{"formula": "InAl3P4", "sg": "P-43m", "case": "Sn on P's site, an ordered alloy", "xc": "r2SCAN", "distance between Sn and its nearest neighbor Al in the 0 charge state [Å]": 2.57, "Δr(Sn) from the lattice site, q = 0 [Å]": 0.09}